| crystal | space group | theory | remark | energy of mixing from Mo3CAs and Mo3CP in the Cmcm structure [meV/atom] |
|---|---|---|---|---|
| orthorhombic Mo6C2AsP | Amm2, no. 38 | LDA | doubtful: it includes the strain energy of another functional's geometry | 6.602 |